Simulation summary

formula & space group & case & method & remark & result \\
\hline
Al2SbAs & #115 & Li replacing Al, chemically ordered alloy & r2SCAN+rVV10 with HSE06 band edges & a further charge may be stable & highest stable charge 0.00 e; lowest stable charge -2 e \\
the reaction SiH3CH3* → CH3* + SiH3* on Si-terminated PtSi(011) (axes b < a < c) precovered with 17.7 Pt per nm² & - & 1.58 nm² cell & optB88-vdW//rev-vdW-DF2 & the same calculation in rev-vdW-DF2 missed its lab check on clean surfaces' barriers; an adsorbed state may be short-lived; it may split as it lands; only an estimate, as no saddle converged & activation barrier from the adsorbed reactant 0.74 eV \\
the gas-phase dissociative electron attachment e⁻ + ZrCpBr2 → ZrCpBr + Br⁻ & - & - & CCSD(T)//ωB97X-D3(BJ) & not checked against measurements & thermochemical threshold energy at 0 K 1.22 eV \\
gaseous W(CO)5(thf)⁺ & - & cation of: pentacarbonyl(tetrahydrofuran)tungsten & ωB97M-V//ωB97X-D3(BJ) & - & ground-state spin multiplicity 2 \\
an extra Hf atom in amorphous TaN & - & relaxed from the largest voids, mean over sites & PBEsol on r2SCAN geometries & the same calculation in r2SCAN missed its lab check; a learned potential made the glass; an estimate, as the glass settled further at some sites; single hops understate the barrier to diffusion & solution energy at the easiest hop's saddle (against bulk Hf) 1.03 eV \\
the second transition state in the aqueous cleavage of the Si-C bond of Si(OH)3-CH3 (a cluster model of a low-k organosilicate) by HF2⁻ & - & 4 further explicit waters, etchant at 1 mol/L, associative path; at this point: Si-C breaks and H transfer & ωB97M-V/SMD//B3LYP-D4 & - & Si-C Wiberg bond order (bond to the leaving group) 0.39; intrinsic atomic orbital charge on the central Si 1.87 e; intrinsic atomic orbital charge on the leaving C -0.95 e \\
hydroxylated monoclinic HfO2(-111) surface (2.3 terminal OH/nm², 2.3 bridging OH/nm²) & - & C atom (in C9H17N2Zr; bonded to H, 2 C and Zr; one of 5 alike) of the adsorbed product of the step O-H* + ZrCp(NMe2)3 → O-Zr(C5H5)(NMe2)2* + HNMe2, surface coverage 0.76 nm⁻² & PBEsol ΔSCF on r2SCAN+rVV10 geometries & not checked against measurements; the product may have lower forms & core-level C 1s binding-energy shift (relative to C bonded to H, 2 C and Zr in gaseous ZrCp(NMe2)3) -0.22 eV \\
HfZrO4 & Pc & C on O's site next to Y on Hf's site, polar orthorhombic phase, Hf and Zr in alternate (001) planes, charge 0, spin 1/2, on the O site with 2 Hf and 2 Zr at a mean 2.19 Å, about C1 symmetry, nucleus: Zr with 7 O at 1.99 to 2.28 Å, 4.54 Å from the atom with the most spin & r2SCAN on HSE06 geometries & this charge is never the stable one; the sign means little, as η is near 1 & quadrupole coupling eQVzz/h of ⁹¹Zr -29.6 MHz \\
t-zirconia & - & Ni replacing Zr & HSE06 & - & distance from the Ni atom to its nearest neighbour, O (charge +1) 1.87 Å; displacement of the Ni atom from the lattice site (charge +1) 0.27 Å \\
tetragonal rutile tin dioxide & - & Ni replacing Sn, charge -2, spin 1, about D2h symmetry, nucleus: Sn with 6 O at 2.01 to 2.09 Å, 3.68 Å from the atom with the most spin, mean of 4 alike & HSE06 & the isotropic part lacks core polarization & principal ¹¹⁹Sn hyperfine value (smallest in size) -36.0 MHz; principal ¹¹⁹Sn hyperfine value (middle in size) -36.5 MHz; principal ¹¹⁹Sn hyperfine value (largest in size) -40.8 MHz \\
V_P near the interface of an Al2O3 layer on the In-terminated InP(001) surface & - & 1.9 Å into the InP from interface 2, the lower cation-terminated (001) face of InP against Al2O3, at a site bonded to 4 In & HISS & one site in one model; one charge is only metastable; the defect moves or rebonds away from this site; includes a wider rearrangement of the stack; the same calculation in HSE06 missed its lab check & transition level above valence band of InP (+1/0) 1.93 eV \\
gas-phase reaction Ir(hfac)(CO)2 + HI → IrH(hfac)I(CO)2 & - & hfac: hexafluoroacetylacetonate & PW6B95-D3(BJ)//ωB97X-D3(BJ) & the same calculation in ωB97M-V missed its lab check on transition metals' reaction enthalpies; the path may end in a higher isomer of the product & reaction enthalpy at 298 K -57.0 kJ/mol \\
IGZO (InGaZnO4) & #10 & pair made of Hf replacing In and the Ga vacancy, ordered-cation cell, In site, coordination number 6 (O), d_avg = 2.19 Å, M = 1 μB (q = -1), M = 0 μB (q = -2) & HSE06 & - & mass-weighted displacement ΔQ between the charge states (-1/-2) 3.77 amu^½ Å; largest displacement of an atom between the charge states (-1/-2) 0.20 Å \\
parallel-aligned van der Waals bilayer of MoSi2N4 with an AbBcBbA bottom layer and a BcCaCcB top layer & - & +4% in-plane biaxial strain, sites labeled bottom to top, uppercase for anions and lowercase for cations & HSE06 on r2SCAN+rVV10 geometries & not checked against measurements & valence band maximum relative to the vacuum above (at Γ) -5.389 eV; share of the valence band maximum on layer 1 from the bottom 97 %; share of the valence band maximum on layer 2 from the bottom 3 %; conduction band minimum relative to the vacuum above (at K) -4.090 eV; share of the conduction band minimum on layer 1 from the bottom 0.00 %; share of the conduction band minimum on layer 2 from the bottom 100 % \\
Si–O bond cleavage in Si(OH)3-OAs(OH)2 (a cluster model of As-doped oxide) by H2F3⁻ in aqueous solution & - & with 3 extra explicit water molecules and 1 M etchant, via an associative route & PBE0-D3(BJ)/SMD//B3LYP-D4 & this method missed its lab check & Gibbs energy barrier at 25 °C (largest rise from the reactants or any minimum reached first) 54.2 kJ/mol; log10 of the Eyring rate per bond in s⁻¹ (25 °C, 1 mol/L of etchant) 3.3 \\
Si-O bond breaking in the organosilicate low-k cluster Si(CH3)2(OH)-OSi(OH)3 by HO2⁻ in aqueous solution, the O-O bond of HO2⁻ staying intact & - & with 3 extra explicit water molecules and 1 M etchant, via an associative route & ωB97M-V/SMD//B3LYP-D4 & this method missed its lab check; the change with temperature is unreliable & Gibbs energy barrier at 80 °C (largest rise from the reactants or any minimum reached first) 61.3 kJ/mol; log10 of the Eyring rate per bond in s⁻¹ (80 °C, 1 mol/L of etchant) 3.8 \\